Calculated properties

According to RPBE, bcc Mo symmetric tilt Σ9 (114)/[1-10] GB with S solute (one solute per 0.84 nm² of boundary area) (remark: the same calculation in r2SCAN missed its lab check) has a segregation energy from a substitutional site in bulk Mo (negative if bound) (most stable site) of -2.55 eV.